Formula & Symmetry & System & Method & Remark & Result \\
\hline
ZnIn2Te3Se & P1 & In on Zn's site, in the growth that favours it most & r²SCAN+rVV10 with HSE06 band edges & - & formation energy at the VBM for charge state +1 -0.83 eV; formation energy at the VBM for charge state 0 0.80 eV; formation energy at the VBM for charge state -1 2.65 eV \\
AgAlGe2O6 & C2/c & - & r²SCAN with HSE06 band edges & only lower bounds & n-type pinning energy below the conduction band minimum 1.51 eV \\
MgCd2S3 & Imm2 & antisite S on the Cd sublattice (S(Cd)) & HSE06 & - & (2+/+) defect level above the top of the valence band 0.20 eV; (2+/+) defect level below the bottom of the conduction band 2.58 eV; (+/0) defect level above the top of the valence band 0.77 eV; (+/0) defect level below the bottom of the conduction band 2.01 eV; (0/−) defect level above the top of the valence band 2.04 eV; (0/−) defect level below the bottom of the conduction band 0.74 eV \\
MgSnSb2 & I-42d & antisite Sb on the Sn sublattice (Sb(Sn)), in the growth that favours it most & r²SCAN+rVV10 with HSE06 band edges & - & formation energy at the VBM for charge state +1 0.30 eV; formation energy at the VBM for charge state 0 1.00 eV; formation energy at the VBM for charge state -1 2.13 eV \\